- Pt (Fm-3m), (001) surface, 11.9 Å film: PBE (remark: doubtful) DOS near EF (about ±0.2 eV) 1.962 states/eV per atom
- WGeSi (I4mm): PBEsol DOS near EF (about ±0.2 eV) 0.161 states/eV per atom, average Fermi velocity 4.921 10⁵ m/s
- Mg3Au (P63/mmc): rSCAN DOS near EF (about ±0.2 eV) 0.291 states/eV per atom
- Ti2SiGe (C2/m), (010) surface plane, 7.3 Å thick layer: PBEsol DOS near EF (about ±0.2 eV) 0.742 states/eV per atom
- TiTaSi4 (F222), (110) surface plane, 4.1 Å thick layer: AM05 (remark: doubtful) DOS near EF (about ±0.2 eV) 0.704 states/eV per atom
- TiW (Cmmm), (010) surface, 9.0 Å film: r2SCAN+rVV10 DOS near EF (about ±0.2 eV) 1.345 states/eV per atom
- Ti2GeSi3 (C2), (100) surface plane, 6.3 Å thick layer: LDA DOS near EF (about ±0.2 eV) 0.662 states/eV per atom
- TiNbMo2 (Imm2), (010) surface, 6.6 Å film: PBE DOS near EF (about ±0.2 eV) 1.317 states/eV per atom
- Ru3Ag (P4/mmm), (110) surface plane, 7.6 Å thick layer: PBE (remark: doubtful) DOS near EF (about ±0.2 eV) 1.059 states/eV per atom
- HfNbO4 (I-4m2): PBEsol DOS near EF (about ±0.2 eV) 0.712 states/eV per atom
- SnGe (P-3m1): rev-vdW-DF2 DOS near EF (about ±0.2 eV) 0.233 states/eV per atom, average Fermi velocity 4.493 10⁵ m/s
- titanium, (11-20)-oriented film, ~9 Å thick, outermost Ti replaced by Al: PBEsol DOS near EF (about ±0.2 eV) 1.325 states/eV per atom